Task: estimate the r2SCAN+U result for PuBa3O6 [P21/c, No. 14].
Answer: volume 18 Å³/atom

Q: What does r2SCAN give for Ti6IrPd [Pm-3]?
A: The shear modulus is 50.2 GPa, the Young's modulus is 136 GPa, the Poisson ratio is 0.36, the density is 7.65 g/cm³, the hydrostatic bulk modulus is 159 GPa and the universal anisotropy index is 0.59.

Task: estimate the r2SCAN result for In4Y3Sr [P4/mmm, No. 123].
Answer: nearest neighbours (Y–In) 3.26 Å and nearest neighbours (Sr–In) 3.36 Å

Task: estimate the r2SCAN+rVV10 result for Mo3WTe4Se4 [P3m1, No. 156].
Answer: electrons per atom (filled shells, Te 5p) 4.1, band centre from the valence band top (filled shells, Te 5p) -3.27 eV, electrons per atom (filled shells, Se 4p) 4.2 and band centre from the valence band top (filled shells, Se 4p) -3.81 eV

Q: What does r2SCAN give for cubic rubidium perchlorate [F-43m, No. 216]?
A: The electron effective mass is 0.60 m_e.

Q: What does r2SCAN give for Ga6Yb [P4/nbm, No. 125]?
A: The states at the Fermi level is 0.32 per eV per atom.

Task: estimate the HSE06 result for Ta4MnC2S4 [P2/m, No. 10].
Answer: calculated band gap 0.0 eV

Q: What does r2SCAN+rVV10 give for NiBaSb [P213, No. 198]?
A: The volume is 27 Å³/atom.